DFT results

Calculations on tetragonal molybdenum digermanide (ε_[110] = +1.6%, uniaxial) with TM yield a computed E_gap of 0.00 eV. In the lab, unstrained MoGe2 (phase not stated) shows a band gap of 0 eV (metallic, no gap).
Calculations on trigonal thallium nitrite (TlNO₂) [P3₁21] ((0001) plane strained biaxially by -2.4%) with GLLB-SC yield a computed E_gap of 3.21 eV.
With HSE06, we obtain for trigonal Nb₃TiB₂Sn₂ [P3m1] (keeping the Nb₃TiC₂Sn₂ lattice) a computed E_gap of 0.00 eV.
Calculations on orthorhombic V₄Pd [Fmmm] (4 GPa) with mBEEF yield a computed E_gap of 0.00 eV.